tetragonal ordered MgTe0.75Se0.25(103) slab (space group I-42m) by r2SCAN+rVV10 -> surface energy 0.6 J/m2
PbBO3 (space group R-3), (10-14) surface by r2SCAN -> surface energy 0.6 J/m2
TiTa4N5 (space group P-62m), (11-25) surface by r2SCAN -> surface energy 2.9 J/m2
monoclinic ordered Mg1.5Zn0.5SbN3(10-1) slab (space group P2_1) by r2SCAN+rVV10 (remark: may be polar) -> surface energy 1.8 J/m2
orthorhombic LaNi2Ir3(120) slab (space group Amm2), spin polarisation off by r2SCAN -> surface energy 2.0 J/m2
rhombohedral KNdS2(10-17) slab (space group R-3m) by r2SCAN+rVV10 -> surface energy 0.6 J/m2
monoclinic Cu17S8(114) slab (space group P2) by r2SCAN -> surface energy 0.3 J/m2
tetragonal MgGaAl2(113) slab (space group P4/mmm) by r2SCAN -> surface energy 0.8 J/m2
orthorhombic HfFeCo(001) slab (space group Imma) by r2SCAN -> surface energy 2.6 J/m2
tetragonal TiTaAl2(100) slab (space group P4/mmm) by r2SCAN -> surface energy 2.0 J/m2
NaLaTi2O6 (space group Cmcm), (001) surface by r2SCAN -> surface energy 1.2 J/m2
Ba3SnSi3Se (space group R3c), (11-20) surface by r2SCAN+rVV10 (remark: perhaps lowered by a distortion) -> surface energy 0.5 J/m2
orthorhombic MgGaCrO4(001) slab (space group Imma) by r2SCAN -> surface energy 1.4 J/m2
trigonal Zr8Ru2N5(01-13) slab (space group P-3m1) by r2SCAN -> surface energy 1.7 J/m2
hexagonal ordered Hf0.5Zr0.5N(20-21) slab (space group P6_3/mmc) by r2SCAN -> surface energy 2.3 J/m2
orthorhombic Ta2BC(010) slab (space group Cmcm) by r2SCAN -> surface energy 2.0 J/m2
monoclinic Mg2Au3TaO6(13-1) slab (space group C2/m) by r2SCAN -> surface energy 0.9 J/m2
cubic NaCu6Ta8O24(100) slab (space group Pm-3) by r2SCAN -> surface energy 1.1 J/m2
tetragonal Mn5GeB2(001) slab (space group I4/mcm) by r2SCAN -> surface energy 1.6 J/m2
rhombohedral TlSbF6(12-32) slab (space group R-3) by r2SCAN+rVV10 -> surface energy 0.3 J/m2
hexagonal Bi2Si3S9(10-12) slab (space group P6_3/m) by r2SCAN+rVV10 (remark: perhaps lowered by a distortion) -> surface energy 0.4 J/m2
monoclinic Ac2Te3O12(010) slab (space group C2/c) by r2SCAN -> surface energy 0.5 J/m2
triclinic Ca4Ga2PaTaO12(112) slab (space group P-1) by r2SCAN -> surface energy 1.1 J/m2
LaNiIn (space group P-62m), (11-20) surface, no spin by r2SCAN -> surface energy 1.1 J/m2